Simulation summary

crystal & space group & case & method & remark & result \\
\hline
orthorhombic Pt5W & No. 65 & (100) face, slab thickness = 3.9 Å & r2SCAN & - & average nearest-neighbor distance 2.567 angstrom; film thickness (nucleus to nucleus) 2.929 angstrom; minimum interatomic distance 2.510 angstrom \\
monoclinic Hg2S6SeZn5 & No. 8 & - & LDA & doubtful: it includes the strain energy of another functional's geometry & enthalpy of formation -0.70 eV per atom \\
monoclinic GaO5SrTa & No. 15 & - & WC & doubtful: it includes the strain energy of another functional's geometry & enthalpy of formation -2.81 eV per atom \\
monoclinic Ga2In4PSb5 & No. 5 & - & r2SCAN+D4+SOC & - & density of states within about 0.4 eV of the Fermi energy 0.499 states/eV per atom \\
tsumgallite (GaHO2) & - & (010) face, slab thickness = 5.9 Å & HSE06 & - & electron affinity χ 3.71 eV \\
CaVO2 & C2/m & - & PBEsol+U & - & computed largest E_g near the Fermi energy 1.788 eV; computed energy of the lowest unoccupied state relative to the highest occupied state 1.788 eV \\
hexagonal PtSrZn & No. 189 & - & r2SCAN+SOC & - & average volume per atom 21.8 A^3/atom \\
monoclinic Al5As5InSb & No. 8 & - & r2SCAN & - & a 15.31 angstrom; unit-cell edge length b 4.114 angstrom; cell parameter along the c axis 9.821 angstrom \\
InGeTe3 & P-31m & - & r2SCAN+D3(BJ) & - & G_VRH 15.08 GPa; isotropic Young's modulus in the Voigt–Reuss–Hill (VRH) scheme 37.88 GPa; c11 77.73 GPa; c12 24.92 GPa; c13 9.30 GPa; c33 27.09 GPa \\
rhombohedral Al6As5Sb & No. 146 & - & PBEsol & - & computed largest E_g near the Fermi energy 1.321 eV; computed energy of the lowest unoccupied state relative to the highest occupied state 1.321 eV \\
trigonal GaIn2NSb2 & No. 156 & (11-20) face, slab thickness = 10.3 Å & HSE06 & - & computed band-gap energy 0.17 eV \\
Pb2SnS2Te & P-3m1 & (10-10) surface, 14.8 Å film & SCAN+rVV10 & - & E_vac − E_VBM 5.18 eV \\